First-principles data

PET-OMAD-S (machine-learned potential) run on monoclinic Al6In (C2/m) finished: frequency of the lowest Γ-point optical mode (negative values denote imaginary frequencies) = 55.18 cm⁻¹
SevenNet-0 (machine-learned potential) run on orthorhombic C3Hf2Ti (Immm) finished: frequency of the lowest Γ-point optical mode (negative values denote imaginary frequencies) = 124.3 cm⁻¹
PET-OMat-S (machine-learned potential) run on PtNiGeSi (Pmn21) finished: frequency of the lowest Γ-point optical mode (negative values denote imaginary frequencies) = 67.17 cm⁻¹
PET-OMat-S+D3(BJ) (machine-learned potential) run on monoclinic GeSSe5Sn2 (Cm) finished: frequency of the lowest Γ-point optical mode (negative values denote imaginary frequencies) = 52.11 cm⁻¹
PET-OMAD-S (machine-learned potential) run on hexagonal ordered Ta0.5Nb0.5N (P-6m2) finished: frequency of the lowest Γ-point optical mode (negative values denote imaginary frequencies) = 103.3 cm⁻¹
EAM (force field) run on monoclinic Mo6Ti (C2/m) finished: frequency of the lowest Γ-point optical mode (negative values denote imaginary frequencies) = 107.7 cm⁻¹
PET-OMat-S (machine-learned potential) run on orthorhombic As3Ga4InSb2 (Imm2) finished: frequency of the lowest Γ-point optical mode (negative values denote imaginary frequencies) = 39.51 cm⁻¹
MACE-MPA-0 (machine-learned potential) run on orthorhombic Cu5Pt (Cmmm) finished: frequency of the lowest Γ-point optical mode (negative values denote imaginary frequencies) = 113.5 cm⁻¹
DFT-PBEsol run on TaW2Si6 (C2/m) finished: frequency of the lowest Γ-point optical mode (negative values denote imaginary frequencies) = 128.9 cm⁻¹
MACE-MPA-0 (machine-learned potential) run on monoclinic Al4Cu (C2/m) finished: frequency of the lowest Γ-point optical mode (negative values denote imaginary frequencies) = 84.47 cm⁻¹
PBE+D4 run on rhombohedral ordered Li2S0.5Se0.5 (R-3m) finished: frequency of the lowest Γ-point optical mode (negative values denote imaginary frequencies) = 112.8 cm⁻¹
DFT-PBEsol run on trigonal CGe7 (P3m1) finished: frequency of the lowest Γ-point optical mode (negative values denote imaginary frequencies) = 48.20 cm⁻¹
PET-OMat-S+D3(BJ) (machine-learned potential) run on rhombohedral Be3S2Te2Zn (R3m) finished: frequency of the lowest Γ-point optical mode (negative values denote imaginary frequencies) = 54.80 cm⁻¹
DFT-PBEsol run on orthorhombic Ni2Pd4Si3 (Amm2) finished: frequency of the lowest Γ-point optical mode (negative values denote imaginary frequencies) = 81.06 cm⁻¹
PET-OMAD-S (machine-learned potential) run on orthorhombic HfN3Ti2 (Immm) finished: frequency of the lowest Γ-point optical mode (negative values denote imaginary frequencies) = 166.5 cm⁻¹
DFT-PBE run on orthorhombic GeNiPdSi (Pmn21) finished: frequency of the lowest Γ-point optical mode (negative values denote imaginary frequencies) = 93.97 cm⁻¹
DFT-PBE run on CoAl6 (C2/m) finished: frequency of the lowest Γ-point optical mode (negative values denote imaginary frequencies) = 20.98 cm⁻¹
DFT-PBE run on rhombohedral ordered AlP0.6As0.4 (R3m) finished: frequency of the lowest Γ-point optical mode (negative values denote imaginary frequencies) = 56.51 cm⁻¹
EAM (force field) run on orthorhombic Fe3Ni2 (Fmmm) finished: frequency of the lowest Γ-point optical mode (negative values denote imaginary frequencies) = -26.45 cm⁻¹
PET-OMat-S (machine-learned potential) run on orthorhombic Nb2O8VW (Cmm2) (remark: not the ground state; doubtful: it relaxed to a cell whose proportions differ from the given one's by over 8%) finished: frequency of the lowest Γ-point optical mode (negative values denote imaginary frequencies) = -89.55 cm⁻¹
DFT (r2SCAN) run on tetragonal C2TiV (P4/mmm) finished: frequency of the lowest Γ-point optical mode (negative values denote imaginary frequencies) = 281.0 cm⁻¹
PET-OMat-S (machine-learned potential) run on LiFeSSe (P3m1) finished: frequency of the lowest Γ-point optical mode (negative values denote imaginary frequencies) = 60.10 cm⁻¹
DFT-PBEsol run on YSc3InN5 (I4mm) (remark: doubtful) finished: frequency of the lowest Γ-point optical mode (negative values denote imaginary frequencies) = -97.99 cm⁻¹
EAM (force field) run on CoNiAl2 (P21) finished: frequency of the lowest Γ-point optical mode (negative values denote imaginary frequencies) = 127.4 cm⁻¹